Computed values

ZnInGaO₄ (R3m), Y_Ga defect | HSE06 (remark: a further charge may be stable) | sole stable charge state: 0.00 e
the reaction CH3C(CH2)CH2* + O* → CH3C(CH)CH2* + OH* on Mo(321) | RPBE//rev-vdW-DF2 | activation energy relative to the separately adsorbed reactants: 1.68 eV
oxygen vacancy near the interface between nitrided SiO₂ and the polar faces of 4H-SiC, nitrided SiO₂/4H-SiC(000-1) interface 2 (C face), 5.4 Å into the a-SiO₂, site coordinated by 2 Si | HSE06 (remark: one site in one model) | total spin moment in charge state +2: 0.00 μ_B | shortest distance between Si atoms on opposite sides of the vacancy, charge state +2: 4.54 Å
gas-phase reaction Se(NEtMe)2 + H2O → Se(NEtMe)(OH) + HNEtMe | ωB97M-V//PBE0-D3(BJ) (remark: not checked against measurements; the barrier from the reactants' complex may be much higher) | Δ‡H (one step, 298 K, from separated reactants): 123.8 kJ/mol | single-step activation free energy from separated reactants at 298 K and 1 bar: 171 kJ/mol | single-step activation free energy from separated reactants at 500 K and 1 bar: 203 kJ/mol | single-step activation free energy from separated reactants at 700 K and 1 bar: 235 kJ/mol
amorphous Ga2O3, Ga atom (bonded to 4 O at 1.83 to 1.87 Å) (the highest in coupling of 3 such), defect-free, quenched sample 4 | LAK on r²SCAN geometries (remark: such values missed their lab check; a learned potential made the glass) | C_Q (e²qQ/h) of ⁷¹Ga: 31.0 MHz
H_i in a-In-Ga-Zn-O (In:Ga:Zn = 3:1:2) | HSE06 (remark: a learned potential made the glass; not checked against measurements; some of its traps are shallow in r2SCAN, and may ionise in a larger cell) | σ[E(OH + 2 adjacent trapped e⁻) − E(hydride)] across sites for q = -1: 0.44 eV
α-cristobalite SiO₂(101) surface with 4.9 single silanol groups per nm², N atom (in C9H17HfN2O3; bonded to 2 C and Hf; accepting an H bond from O; one of 2 alike) of the adsorbed product of the step O-Hf(C5H5)(NMe2)2* + O3 → O-Hf(C5H5)(NMe2)(NMeCH2-OOOH)* (earlier: HfCp(NMe2)3 binds at O-H and loses NMe2 as HNMe2), 0.61 nm⁻² coverage | r²SCAN on r²SCAN+rVV10 geometries (remark: the product may have lower forms) | Bader charge on N in the ground state: -1.29 e | N Bader charge (core-hole state, incl. hole charge): -1.21 e | core-hole-induced increase in the adsorbate's Bader electron count (overestimates CT): 0.15 | range of initial-state N 1s core-level shifts among like atoms (max − min): 0.07 eV
bond-cleaving attack of water, assisted by ethylenediamine (en), on the Si–N bond of the Si3N4 cluster model Si(OH)₃-N(SiH₃)₂ in the aqueous phase, 3 additional explicit water molecules, 1 M etchant, associative mechanism | ωB97M-V/SMD//B3LYP-D4 (remark: this method missed its lab check; ωB97M-V's Si-N barriers are far below those from measured etch rates) | gas-phase electronic energy component of the Gibbs free energy of activation at 25 °C: -55.5 kJ/mol | continuum solvation contribution to ΔG‡ at 25 °C: 48.1 kJ/mol | zero-point energy contribution to the Gibbs free energy of activation at 25 °C: 8.4 kJ/mol | ΔH_therm contribution to ΔG‡(25 °C): -5.2 kJ/mol | entropy term (-TΔS) of the free energy barrier at 25 °C: 67.8 kJ/mol